At the rev-vdW-DF2 level, solid Re(C5H4NO)(CO)4 (C5H4NO has SMILES [O-]C=C1C=CC=N1) (molecular crystal, space group P21/c, 4 formula units per primitive cell) shows a nearest Re–C distance between neighboring molecules of 4.28 angstrom.